First-principles data

| compound | space group | system | method | remark | electron affinity [eV] |
|---|---|---|---|---|---|
| (11-20) RbNaHg2Br6 surface | R-3 | film thickness 14.2 Å | vdW-DF2 | doubtful: the cells may differ in a second way, such as a distortion that only some of them made, so their differences needn't come from the stated change | 4.82 |